DFT results

Compound	Case	Functional	Remark	O 1s binding energy shift in the initial-state approximation, relative to the O mean in the pristine film [eV]	Defect-induced initial-state shift in the O 1s binding energy of the same atom [eV]
amorphous InGaZnO₄ quenched at 270 K/ps	O atom (bonded to 2 In and 1 Zn; to 2 In and 2 Zn without the defect; 3.56 Å from the defect) at interstitial H (charge -1; as H on metal; nearest metals In at 1.8 Å, Zn at 2.1 Å, In at 2.8 Å, Ga at 3.1 Å and Zn at 3.3 Å)	r²SCAN	not checked against measurements; a learned potential made the glass; usually not the lowest form at this charge; includes a lasting rearrangement of the glass; without the cell's charged background, about 0.2 eV higher per unit of positive charge; with the core hole its sign may differ	-0.58	0.01